DFT results

formula & symmetry & system & method & result \\
\hline
InCrFCl$_2$ & P4/mmm & parallel spins & DFT-HSE06 & largest spin moment on one atom 3.097 μB \\
C$_4$H$_6$N$_2$Te$_4$ & P$\bar{1}$ & at 1 GPa & r2SCAN+D3(BJ) & volume 15 Å³ per atom \\
Ba2S4Tc & I4/mmm, #139 & - & DFT-HSE06 & calculated band gap 0.0 eV \\
CaLaAlS4 & P21/m & - & DFT-r2SCAN & mean distance from the Ca site to its 8 nearest neighbours 3.093 Å \\
C$_3$Si & Imm2 & - & DFT-PBEsol & density of states within about 0.2 eV of the Fermi level 0.172 states/eV per atom \\
Sc$_2$V$_2$O$_7$ & C2/m & ferromagnetic & DFT-r2SCAN & calculated band gap 0.5 eV \\
InBP$_2$ & P3m1 & (0001) in-plane biaxial strain of +1.5% & SCAN+rVV10 & density of states within about 0.2 eV of the Fermi level 0.068 states/eV per atom \\
PdRu6 & R-3m & - & r2SCAN+rVV10 & density of states within about 0.2 eV of the Fermi level 1.085 states/eV per atom \\